Simulation summary

Within r2SCAN meta-GGA, a Mn atom occupying a Hf lattice site in m-HfO2 (defect charge -2, spin magnetic moment 5 μ_B) is found to have an on-site force constant of Mn along the softest direction of 7.2 eV/Å², a Mn self-force constant in the principal direction of intermediate stiffness of 9.4 eV/Å² and a Mn self-force constant along the stiffest principal axis of 10.3 eV/Å².